| formula | system | theory | remark | quadrupole coupling C_Q of ¹⁷O [MHz] |
|---|---|---|---|---|
| InGaZnO4 (amorphous, quench rate = 3 K/ps) | O atom (bonded to 2 In, 1 Ga and 1 Zn; 2.51 Å from the defect) at an O vacancy holding two H (charge 0; as two H on metals; the missing O was bonded to 2 In, 1 Ga and 1 Zn; nearest metals Ga at 1.7 Å, Zn at 2.0 Å, In at 2.2 Å, In at 2.6 Å and Zn at 3.3 Å) | LAK on r2SCAN geometries | such values missed their lab check; a learned potential made the glass | 2.07 |
| amorphous oxide with a metal composition of In:Ga:Zn = 4:1:1 | O atom (bonded to 3 In at 2.10 to 2.15 Å), defect-free, quenched sample 1 | r2SCAN with semicore states | such values missed their lab check; a learned potential made the glass | 5.59 |